Simulation summary

Q: What does r²SCAN give for TbLaC4 (space group C2/m)?
A: The V/N is 15.5 Å³ per atom.

Task: estimate the r2SCAN+rVV10 result for LiSi2P5 (space group P2_1/m).
Answer: V/N 20.0 Å³ per atom